{"compound": "TiSe2", "system": "atomically thin sheet, in the TaSe2 lattice", "method": "r²SCAN", "remark": "doubtful", "workfunction [eV]": 5.42}
{"compound": "NbWMo2S5Se3", "system": "atomically thin sheet, in-plane εxx = εyy = +2%", "method": "PBE", "remark": "doubtful", "workfunction [eV]": 5.64}
{"compound": "NbW2S5Se", "system": "atomically thin sheet, uniaxial Δa/a0 = -3%, with a the shortest lattice vector", "method": "rev-vdW-DF2", "remark": "doubtful", "workfunction [eV]": 5.79}
{"compound": "HfVSe2Te2", "system": "sheet", "method": "PBEsol", "remark": "doubtful", "workfunction [eV]": 4.82}
{"compound": "NbOTe", "system": "sheet, on the lattice of NbOSe", "method": "PBEsol", "remark": "doubtful", "workfunction [eV]": 4.23}
{"compound": "VWS2Se2", "system": "atomically thin sheet, in the NbWS2Se2 lattice", "method": "PBEsol", "remark": "doubtful", "workfunction [eV]": 5.46}
{"compound": "TaMoS4", "system": "atomically thin sheet", "method": "r2SCAN+rVV10", "workfunction [eV]": 6.11}
{"compound": "TaSbBr", "system": "atomically thin sheet, in the TaAsBr lattice", "method": "rVV10", "remark": "doubtful", "workfunction [eV]": 3.72}
{"compound": "TaWSe4", "system": "atomically thin sheet", "method": "r²SCAN", "workfunction [eV]": 5.43}
{"compound": "MoReS3Se", "system": "atomically thin sheet, in-plane εxx = εyy = -1%", "method": "PBEsol", "remark": "doubtful", "workfunction [eV]": 4.27}
{"compound": "NbS2", "system": "atomically thin sheet", "method": "r²SCAN", "workfunction [eV]": 5.43}
{"compound": "SnSeTe", "system": "atomically thin sheet, in the MoSeTe lattice", "method": "PBE", "remark": "doubtful", "workfunction [eV]": 5.44}
{"compound": "PtSe", "system": "atomically thin sheet, in the PtTe lattice", "method": "LDA", "workfunction [eV]": 5.41}
{"compound": "Hg2In2O5", "system": "sheet", "method": "PBEsol", "workfunction [eV]": 7.37}
{"compound": "VSSe", "system": "atomically thin sheet", "method": "PBEsol", "workfunction [eV]": 5.67}
{"compound": "GeSc2Te4", "system": "sheet", "method": "PBE", "remark": "doubtful", "workfunction [eV]": 5.05}
{"compound": "Hf2S2SeTe", "system": "atomically thin sheet", "method": "PBEsol", "remark": "doubtful", "workfunction [eV]": 4.92}
{"compound": "HfVS4", "system": "atomically thin sheet, in-plane εxx = εyy = +1%", "method": "MS2", "workfunction [eV]": 6.16}
{"compound": "ReSSe", "system": "atomically thin sheet, in the WSSe lattice", "method": "PBEsol", "workfunction [eV]": 4.27}
{"compound": "HfMoSe2Te2", "system": "atomically thin sheet", "method": "PBEsol", "remark": "doubtful", "workfunction [eV]": 5.06}
{"compound": "Sn4S5Te2Se", "system": "sheet, +0.5% biaxial strain in its plane", "method": "PBE", "workfunction [eV]": 5.15}
{"compound": "VSnSe4", "system": "atomically thin sheet, uniaxial Δa/a0 = +2% at fixed transverse dimensions, with a the shortest lattice vector", "method": "PBE", "workfunction [eV]": 5.44}
{"compound": "NbW2S6", "system": "sheet", "method": "PBEsol", "workfunction [eV]": 5.77}
{"compound": "CuGeO2", "system": "sheet, on the lattice of CuSnO2", "method": "PBE", "remark": "doubtful", "workfunction [eV]": 5.15}
{"compound": "TiPS4", "system": "sheet, on the lattice of CrPS4", "method": "LDA", "workfunction [eV]": 4.97}
{"compound": "WReS3Se", "system": "atomically thin sheet", "method": "LDA", "remark": "doubtful", "workfunction [eV]": 4.33}
{"compound": "ZrSnS2Se2", "system": "sheet, +1% uniaxial strain along a shortest lattice vector", "method": "PBE", "remark": "doubtful", "workfunction [eV]": 6.15}
{"compound": "TiSTe", "system": "atomically thin sheet, uniaxial Δa/a0 = +3% at fixed transverse dimensions, with a the shortest lattice vector", "method": "PBE", "remark": "doubtful", "workfunction [eV]": 4.97}
{"compound": "WSe2", "system": "sheet", "method": "PBE", "workfunction [eV]": 4.97}
{"compound": "RuCoCl6", "system": "sheet", "method": "RPBE", "workfunction [eV]": 5.89}
{"compound": "Ga", "system": "atomically thin sheet", "method": "HSEsol", "remark": "doubtful: this k-mesh is coarse for a metal", "workfunction [eV]": 3.95}
{"compound": "C", "system": "sheet, +1% biaxial strain in its plane", "method": "PBEsol", "workfunction [eV]": 4.39}